First-principles data

Compound & Space group & Theory & E$_f$ [eV atom⁻¹] \\
\hline
InNpSnCl$_6$ & P$\bar{3}$1c & r2SCAN+rVV10 & -1.66 \\
Ca$_2$PtGa$_{12}$ & P4/mmm & r2SCAN & -0.42 \\
BaCoRhO$_6$ & P1 & r2SCAN+U & -1.34 \\
SrYMgIn & F$\bar{4}$3m & r2SCAN & -0.31 \\
Y$_4$SnSe$_2$S & Imma & r2SCAN+rVV10 & -1.82 \\
Sr$_5$PdPt & P2$_1$/m & r2SCAN & -0.47 \\
Ba$_3$TeS$_2$ & P$\bar{3}$m1 & r2SCAN+rVV10 & -2.31 \\
Mg$_3$InSe$_4$ & P$\bar{4}$3m & r2SCAN+rVV10 & -1.12 \\